Computed values

the reaction Hf(NH2)CpCl* → HfCpCl* + NH2* on Hf/N-terminated HfN(100) by r2SCAN+rVV10//rev-vdW-DF2 (remark: this method puts whole depositions too far uphill) -> reaction energy with each species adsorbed separately 0.50 eV
reaction Cu(P(CH3)3)(Cp)* + H* → Cu(P(CH3)3)* + CpH* on Al/Cu-terminated η2-CuAl(001) (axes b < c < a) by RPBE//rev-vdW-DF2 (remark: this method puts whole depositions too far uphill) -> reaction energy with each species adsorbed separately -1.08 eV
CH$_{4}$* → CH$_{3}$* + H* on Al/Ru-terminated RuAl(110) by r2SCAN+rVV10//rev-vdW-DF2 (remark: not checked against measurements; the slab's lower magnetic state isn't used) -> reaction energy with each species adsorbed separately -0.37 eV
TiO$_{2}$ glass, reaction Ti-O + H2S → Ti-SH + H-O of one molecule with one Ti-O bond, min. found across such bonds by r2SCAN on r2SCAN+rVV10 geometries (remark: the same calculation in r2SCAN+rVV10 missed its lab check on reaction energies; a learned potential made the glass; the search is unsure in glasses with a metal; the attacked bond doesn't fully break; includes a lasting rearrangement of the glass) -> reaction energy ΔE referenced to the isolated molecule and the bare glass, negative if favorable 0.36 eV
reaction SiCH3* → CH3* + Si* on Si/Ti-terminated C54-TiSi2(131) (axes a < b < c) by rev-vdW-DF2 (remark: not checked against measurements) -> reaction energy with each species adsorbed separately 0.09 eV
SiF$_{3}$* ⟶ SiF$_{2}$* + F* on the Si-terminated ZrSi$_{2}$(021) surface (c < a < b) by rev-vdW-DF2 (remark: not checked against measurements) -> reaction energy with each species adsorbed separately 0.05 eV
hexagonal La$_{2}$O$_{3}$, clean (0001) surface, etch step *OH + *OH → *O + H2O(g) (H2O forming from OH and a neighbouring OH; once the site has reacted with 2 HBr), in-plane cell area of 1.20 nm² by r2SCAN+rVV10 (remark: not checked against measurements; the initial surface may have a lower form; the product is barely a minimum) -> ΔE to the adsorbed products, before desorption 1.11 eV
the reaction CH2CCHC* → CHCCHC* + H* on Rh(100) by RPBE//rev-vdW-DF2 (remark: not checked against measurements) -> reaction energy with each species adsorbed separately -0.36 eV
Si(111), with one Br on each top Si atom, etch step (*Si)3SiBr + F(g) → Si-F-Si, with the radical bridging the two atoms whose bond has parted (F• breaking the Si-Si back bond), 1.15 nm² cell by rev-vdW-DF2//r2SCAN+rVV10 (remark: not checked against measurements; its electronic state is in doubt) -> energy of reaction, separated reactants to product -2.52 eV
elementary step SiHI* → SiI* + H* on the Si-terminated (210) surface of HfSi (cell with b < c < a) by RPBE//rev-vdW-DF2 (remark: not checked against measurements) -> reaction energy with each species adsorbed separately 0.24 eV
CH$_{3}$OH* → CH$_{3}$* + OH* on C$_{6}$H$_{6}$-precovered Mo(110) (1.7 C$_{6}$H$_{6}$/nm²), A = 1.75 nm² by RPBE//rev-vdW-DF2 (remark: not checked against measurements) -> reaction energy with each species adsorbed separately -1.44 eV
reaction AlCpCl* → AlCl* + (Cp)* on Al-terminated NiAl(100) by optB88-vdW//rev-vdW-DF2 (remark: this method puts whole depositions too far uphill; an adsorbate's ring lies on the surface, and has nearly left its metal) -> reaction energy with each species adsorbed separately -0.76 eV
the reaction AlCl2F* → AlCl2* + F* on Al-terminated Ni2Al3(10-11) by rev-vdW-DF2 (remark: this method puts whole depositions too far uphill) -> reaction energy with each species adsorbed separately 0.32 eV